Computed values

cubic gallium antimonide (F$\bar{4}$3m, #216), CTB on (111), twin related by rotation about the plane normal, not by reflection
functional: LDA on r2SCAN geometries
step in an electron's potential energy across the fault (going towards the cation face): -0.010 eV